amorphous 1:2:1 indium-gallium-zinc oxide, O atom (bonded to 3 In and 1 Ga; 3.92 Å from the defect) at an O vacancy holding one H (charge -1; as H on metal; the missing O was bonded to 1 In, 1 Ga and 1 Zn; nearest metals In at 1.6 Å, Zn at 1.9 Å, Ga at 2.1 Å, Ga at 3.1 Å and Ga at 3.3 Å)
functional: r2SCAN
remark: such values missed their lab check; a learned potential made the glass; it may ionize in a larger cell; metals trap two of the electrons, and in HSE06 such forms are almost never as stable as charge +1; includes a lasting rearrangement of the glass; the sign means little, as η is near 1
C_Q(¹⁷O): -2.88 MHz
electric-field-gradient (EFG) asymmetry η: 0.90

low-density amorphous InGaZnO4 (5.24 g/cm³), O atom (bonded to 1 In, 1 Ga and 1 Zn; 3.02 Å from the defect) at an O vacancy with one H 2.8 Å away (charge -1; as H on metal; the missing O was bonded to 2 Ga and 2 Zn; the metals nearest to the vacant site are Ga at 1.5 Å, Ga at 1.6 Å, Zn at 2.5 Å, Zn at 2.8 Å and Ga at 3.6 Å)
functional: HSE06 on r2SCAN geometries
remark: such values missed their lab check; a learned potential made the glass; metals trap two of the electrons, and in HSE06 such forms are almost never as stable as charge +1; the sign means little, as η is near 1
C_Q(¹⁷O): -4.41 MHz

amorphous gallium-zinc oxide (5:1 Ga:Zn), O atom (bonded to 3 Ga; 2.79 Å from the defect) at an O vacancy holding two H (charge +2; as one H on metal and a hydroxyl; the missing O was bonded to 3 Ga; nearest metals Ga at 1.8 Å, Ga at 2.0 Å, Ga at 2.2 Å, Ga at 3.1 Å and Zn at 3.6 Å)
functional: r2SCAN
remark: such values missed their lab check; a learned potential made the glass
C_Q(¹⁷O): 4.31 MHz
electric-field-gradient (EFG) asymmetry η: 0.31

amorphous In-Ga-Zn oxide (In:Ga:Zn = 2:3:1), O atom (bonded to 1 In and 2 Ga; 3.76 Å from the defect) at interstitial H (charge -1; as a hydroxyl; nearest metals Zn at 2.4 Å, In at 2.5 Å, In at 2.5 Å, Ga at 2.7 Å and Ga at 2.7 Å)
functional: LAK on r2SCAN geometries
remark: such values missed their lab check; a learned potential made the glass; metals trap two of the electrons, and in HSE06 such forms are almost never as stable as charge +1
C_Q(¹⁷O): 3.72 MHz